Computed values

fourfold-coordinated vacancy adjacent to one La dopant in polar HfO₂ at Δμ(O) = −4.5 eV by DFT-HSE06 → thermal ionization energy of the first trapped electron 2.15 eV, optical ionization energy of the first trapped electron 3.46 eV, effective correlation energy U 0.356 eV